Calculated properties

At the HSE06+BSE level, MgGa2GeO6 (R-3) shows a spectral reflectance at 589 nm of 10.44 % and a real part of the complex refractive index at 589 nm of 1.955.

According to r²SCAN+D3(BJ), the cesium rubidium calcium arsenide CsRbCa2As2 (P4mm) (remark: doubtful: it includes the strain energy of another functional's geometry) has a ΔE_f of -1.06 eV/atom.